First-principles data

Task: estimate the r2SCAN result for MoO$_{3}$Y (Pnma, no. 62) (bands: r2scan).
Answer: width W of the frontier d bands 2.22 eV, strongest hopping in the frontier d bands 0.292 eV and spread of the frontier d orbitals' levels 0.23 eV

Q: What does r2SCAN give for BaRuTeO6 (P312) (bands: r2scan)?
A: The width W of the frontier d bands is 1.25 eV, the strongest hopping in the frontier d bands is 0.136 eV and the spread of the frontier d orbitals' levels is 0.37 eV.